Calculations on ordered Mg0.8Zn0.2Se (R3m) with PET-MAD-S 1.6 (machine-learned potential) yield a formation enthalpy of -1.34 eV/atom.
With HSE06 hybrid DFT, we obtain for ordered In1.5Ga1.5NPAs (P1) a formation enthalpy of -0.16 eV/atom.
Calculations on PbSnSe2 (P4/mmm) with DFT (PBEsol) yield a formation enthalpy of -0.49 eV/atom.
Calculations on Au3Cu intermetallic (Cmmm) with r2SCAN meta-GGA yield a formation enthalpy of 0.01 eV/atom. As measured, Au3Cu (phase not stated) has a formation enthalpy of -16.1 kJ/mol (298 K).
With r2SCAN+rVV10, we obtain for ordered NbRhSb0.25As0.75 (P-43m) a formation enthalpy of -0.43 eV/atom.
Calculations on Cs2ZnTiTe4 (cesium zinc titanium telluride) (I-42m) with PET-OMat-S (machine-learned potential) yield a formation enthalpy of -0.77 eV/atom.
Calculations on Mg2AgAlTe4 (magnesium silver aluminum telluride) (I-42m) with DFT (PBEsol) yield a formation enthalpy of -0.55 eV/atom.
With DFT-LDA, we obtain for CoPtSi4 (cobalt platinum silicide) (R-3m) a formation enthalpy of -0.56 eV/atom.
Calculations on HfMo2VC4 (P4/mmm) with r2SCAN+SOC yield a formation enthalpy of -0.33 eV/atom.
With optB88-vdW, we obtain for Ba2Al7Sn intermetallic (P-4m2) a formation enthalpy of -0.36 eV/atom.
With DFT (PBEsol), we obtain for CoAl2 (P4/mmm) a formation enthalpy of -0.43 eV/atom.
With PBEsol+D3(BJ), we obtain for In6P3SbAs2 (Cm) (remark: doubtful: it includes the strain energy of another functional's geometry) a formation enthalpy of -0.09 eV/atom.
Calculations on ordered Sr0.5Ca0.5RuP (Imma) with PET-OMat-S (machine-learned potential) yield a formation enthalpy of -0.85 eV/atom.
With BLYP, we obtain for YScO3 (yttrium scandium oxide) (Pnma) a formation enthalpy of -3.81 eV/atom.
Calculations on Sr6GeO8 (Fm-3m) with r2SCAN meta-GGA yield a formation enthalpy of -2.73 eV/atom.
Calculations on SrHgF4 (strontium mercury fluoride) (P4/mmm) (1 + 1 superlattice) with HSE06 hybrid DFT yield a formation enthalpy of -2.79 eV/atom.